At the r2SCAN meta-GGA level, ZnZr4Sn3Te4 (space group P-42m) shows a formation energy of -0.76 eV/atom. At the r2SCAN+D3 level, the (10-15) surface of VSb2I2 (space group P-3m1) shows a surface energy of 0.40 J m⁻². According to r2SCAN+rVV10, SbAsTe3 (space group P31c) has a barrier height for layer gliding of 0.63 meV/Å². At the r2SCAN meta-GGA level, Mg3HgB6O13 (space group Cm) shows a ρ of 4.19 g/cm³, an energy above the lowest-energy combination of other phases of 29 meV atom⁻¹ and a cohesive energy of 5.99 eV/atom. At the r2SCAN meta-GGA level, orthorhombic NbRuSi2 (space group Pnnm, no. 58) shows a bulk elastic modulus of 215 GPa. At the r2SCAN meta-GGA level, monoclinic AgNiO2 (space group P2_1/m, no. 11) shows a magnetic moment of 0.00 μB per atom. At the r2SCAN meta-GGA level, Fe2NiAl3 (space group P2/m) shows a V/N of 12.2 Å³/atom. At the r2SCAN+rVV10 level, a (001) slab of tetragonal Y2Ge2SCl (space group P4/nmm, no. 129) shows an E_vac − EF of 3.12 eV. At the r2SCAN+D4 level, Ge16IF31 (space group P1) shows a formation energy of -2.12 eV/atom. At the a learned potential, on slabs that it relaxed and DFT didn't level, tetragonal RbHfON (space group P4/nmm, no. 129) (face: (0 0 1)) shows a ⟨γ⟩_Wulff (MLIP-relaxed slabs, not DFT-relaxed) of 0.56 J m⁻², a Wulff area fraction of the main facet family from slabs relaxed with a machine-learning potential but not with DFT of 65 %, an equilibrium crystal shape (ECS) flatness (slabs relaxed by ML potential, not DFT) of 3.63, an elongation of the Wulff construction from slabs optimized with a machine learning interatomic potential but not with DFT of 1, an equilibrium morphology sphericity (slabs optimised by ML potential, not by DFT) of 0.67 and a {001} contribution to the surface area of the equilibrium crystal shape (ECS), from slabs optimized with an ML potential rather than DFT of 65 %. According to a learned potential, on slabs that it relaxed and DFT didn't, tetragonal K2ZnSiSe4 (space group I-42m, no. 121) has a ⟨γ⟩_Wulff (MLIP-relaxed slabs, not DFT-relaxed) of 0.38 J m⁻², a Wulff area fraction of the main facet family from slabs relaxed with a machine-learning potential but not with DFT of 45 %, an equilibrium crystal shape (ECS) flatness (slabs relaxed by ML potential, not DFT) of 1, an elongation of the Wulff construction from slabs optimized with a machine learning interatomic potential but not with DFT of 1.82 and an equilibrium morphology sphericity (slabs optimised by ML potential, not by DFT) of 0.90. According to r2SCAN meta-GGA, interstitial Ag in TiTa(PO4)3 (space group R-3) (remark: may include the filling of a band) has a binding energy of a single interstitial Ag atom of -1.33 eV. According to r2SCAN meta-GGA, trigonal BiGeSbO6 (space group P312, no. 149) has a ρ of 7.23 g/cm³, an energy above the lowest-energy combination of other phases of 4 meV atom⁻¹ and a cohesive energy of 4.47 eV/atom. According to r2SCAN meta-GGA, orthorhombic Na2O2 (space group Cmce, no. 64) has a shear modulus G of 29 GPa and an elastic modulus of 74 GPa. At the RPBE level, a (001) slab of orthorhombic Ba2HfZrN4 (space group Pmma, no. 51) (remark: on (001), C next to Ba, H to Ba and N) shows an activation barrier Ea for dissociating gaseous CH4 on the surface, calculated with the RPBE functional of 0.66 eV and a CH4 dissociation TS energy (RPBE) of 0.66 eV. According to HSE06 hybrid DFT, BaCuScTe3 (space group Cmcm) has a theoretical E_gap of 0.91 eV.